DFT-PBE gives a 2D slab of SnGeBi₄Te₈ a calculated min. direct gap of 0.437 eV.